Calculated properties

cubic RbSrIrH6 (F-43m) (on the lattice of CsSrIrH6) was studied in mBEEF, where its computed Eg equals 3.5 eV.